With r²SCAN, we obtain for tetragonal MgSnO2 in P4mm (remark: doubtful: it includes the strain energy of another functional's geometry) an enthalpy of formation of -1.9 eV/atom.
Calculations on triclinic Na5H7Se4O18 in P-1 (-1.2% (010) biaxial strain) with r²SCAN yield a computed E_g (direct) of 4.239 eV.
With PET-OMAD-S (machine-learned potential), we obtain for TaNbW2Se8 in Cmmm a cell volume per atom of 22 Å³ per atom.
Calculations on wurtzite SiGe (+1.2% axial strain in the [11-20] direction) with HSE06 (remark: doubtful: the step to a band edge, which was taken from another method's bands, may not hold here) yield a computed E_g (direct) of 0.923 eV.
With r2SCAN+rVV10, we obtain for quartz (SiO2) in P3_121 (-0.5% (0001) biaxial strain) (remark: doubtful) a hole conductivity effective mass (directional harmonic mean) of 3.382 mₑ.
With GGA-PBEsol, we obtain for monoclinic Co4GeSi3 in P2_1 an enthalpy of formation of -0.5 eV/atom.
Calculations on monoclinic Si8C3Ge5 in Pm with r²SCAN yield a length of lattice vector a of 5.973 angstrom, a lattice parameter b of 3.672 angstrom, a cell length c of 12.59 angstrom, a mass per unit volume of 3.753 g/cm^3, a mean nearest-neighbor separation of 2.115 angstrom and a cell angle beta (conventional cell) of 90.21 °.
With GGA-PBE, we obtain for cubic WAl2 in Fm-3m (remark: without LO-TO splitting) a maximum zone-center phonon frequency (no LO-TO splitting) of 276 cm^-1.